Calculated properties

Crystal, Functional, Remark, Acid ionization constant (pK_a) at 25 °C, Standard Gibbs energy of reaction (ΔrG°) at 25 °C [kJ mol⁻¹]
aqueous-phase conversion of [Co(OH)₂(H₂O)₄]⁺ to [Co(OH)₃(H₂O)₃] with release of H⁺, ωB97M-V/SMD//B3LYP-D4 with 12 explicit outer waters, this method missed its lab check; the method's mean absolute error on like measurements is 1.6 log units, 5.6, 32.2